DFT results

InSiCN (space group P3m1, #156) by WC => atomic volume 13 Å3/atom
Al3FeLa3Si2 (space group P31m, #157), neutral La vacancy defect, 27-site supercell by GGA-PBEsol (remark: doubtful: the cell isn't fully relaxed) => average DOS within approximately ±0.4 eV of the Fermi level 0.617 states/eV per atom, electron spin polarization in an energy window around E_F -2.39 %, net magnetic moment of the simulation cell (spin only) 0.207 μB, maximum spin magnetic moment on a single atom 1.616 μB
Ca2Au2MgZn3Ga2 (space group C2) by r2SCAN+SOC (remark: doubtful: the cell and its end members may not have kept one structure) => mixing energy relative to CaAuZn2Ga and CaAuMg2Ga in the I4mm structure -2.156 meV/atom
GeAs2Te4 (space group R-3m, #166), substitutional Fe on the Ge site, sublattice concentration 1/4 by rVV10 => net magnetic moment of the simulation cell (spin only) 4 μB, maximum spin magnetic moment on a single atom 3.077 μB
Mo2W5 (space group R-3m, #166) by r2SCAN+SOC => average DOS within approximately ±0.4 eV of the Fermi level 0.459 states/eV per atom
Ga4AlAs5 (space group I-4), (100) surface, 18.0 Å film by HSE06 => calculated band gap E_g 1.3 eV [lab value: Al0.2Ga0.8As (alloy, F-43m): band gap 1.76 eV (film, low temperature, -400 mV bias, photocurrent onset)]
Ti2RuRh (space group Fm-3m), neutral H interstitial, 32-atom cell, from the pure elements by MS1 (remark: doubtful: it includes the strain energy of another functional's geometry) => formation energy 0.3 eV
In2AgAu9 (space group P4/mmm, #123), neutral Au vacancy defect (site 3 of 4), 24-site supercell by SG4 => average DOS within approximately ±0.4 eV of the Fermi level 0.319 states/eV per atom
SnFrTe3 (space group P-1, #2) by r2SCAN+D3(BJ)-ATM => effective mass of electrons 0.67 m_e
GaCrTaC(11-20) slab (space group P-3m1, #164), d_slab = 7.5 Å by r²SCAN (remark: doubtful) => electron work function 3.9 eV
GaIn5AsPSb4 (space group Cm, #8) by r²SCAN => mean separation ⟨d⟩ between arsenic and its 4 closest neighbors 2.646 Å, mean separation ⟨d⟩ between phosphorus and its 4 closest neighbors 2.613 Å
WFe3B4 (space group Pc, #7) by GGA-PBEsol => atomic volume 9 Å3/atom
TaLaBa2O6 (space group R-3, #148), substitutional Mn on the Ta site, sublattice concentration 1/4 by r²SCAN => net magnetic moment of the simulation cell (spin only) 4 μB, maximum spin magnetic moment on a single atom 2.646 μB
ZrYSe3(010) slab (space group P2_1/m, #11), d_slab = 3.8 Å by GGA-PBEsol (remark: doubtful: the gap is so narrow that the bands may be crossed or inverted) => calculated band gap E_g 0.1 eV
Ir2TaZr (space group P4/mmm, #123), substitutional Au on the Ir site, sublattice concentration 1/16 by AM05 => average DOS within approximately ±0.4 eV of the Fermi level 0.751 states/eV per atom
chalcopyrite CdGeAs2, substitutional In on the Cd site, sublattice concentration 1/10 by rMS-RPBEl => calculated electronic gap between occupied and empty levels 0.000 eV
Al2B3P4As (space group R3m, #160) by GGA-PBEsol => elastic stiffness constant C33 293.6 GPa, elastic stiffness constant C44 54.14 GPa, ν_VRH 0.235, Vickers hardness predicted by an empirical model 11.17 GPa, longitudinal wave speed c_L in a polycrystal 8.302 km s⁻¹, v_t (polycrystal) 4.886 km s⁻¹
CoI2O6 (space group P2_1, #4), substitutional N on the O site (site 1 of 6), sublattice concentration 1/24 by r²SCAN => net magnetic moment of the simulation cell (spin only) 13 μB, maximum spin magnetic moment on a single atom 2.787 μB
MgCN2 (space group R-3m, #166), substitutional Ga on the Mg site, dopant: Ga, 6.25% by GGA-PBEsol => net magnetic moment of the simulation cell (spin only) 1 μB, maximum spin magnetic moment on a single atom 0.241 μB
Rh5TiAs (space group P4/mmm, #123), substitutional Ru on the Rh site (11-fold site), sublattice concentration 1/20 by HSE06 (remark: doubtful: the average over energy may be far from the value at the Fermi level itself, and can even change the other way) => average DOS within approximately ±0.4 eV of the Fermi level 0.500 states/eV per atom
AlNiNO(101) slab (space group P4/nmm, #129), d_slab = 9.4 Å by r²SCAN => surface formation energy 0.8 J/m²
GaLuB2O5N (space group P1, #1), dopant pair: middle by MACE-MPA-0 (machine-learned potential) => defect pairing energy (negative when pairing is favourable) 0.363 eV
ScK3Cl6 (space group R-3, #148), neutral Cl vacancy defect, 30-site supercell by WC => net magnetic moment of the simulation cell (spin only) 1 μB, maximum spin magnetic moment on a single atom 0.256 μB
FeNi, slab model of the (110) surface, slab thickness ca. 10 Å, Miller indices {110} referred to the underlying cubic lattice by vdW-DF-cx => total magnetic moment per atom 1.7 Bohr magnetons per atom